{"compound": "hcp hafnium", "method": "PBEsol", "density [g/cm³]": 13.76, "lattice constant a [Å]": 3.157, "lattice constant c [Å]": 4.991, "measured": "density 13.31 g/cm³ (α, hexagonal, 293 K), a = 3.2, c = 5.06 Å (hcp, 293 K)"}
{"compound": "β-silicon nitride", "method": "revPBE+D3(BJ)", "remark": "doubtful: it includes the strain energy of another functional's geometry", "energy relative to the P31c structure [meV/atom]": -7.63}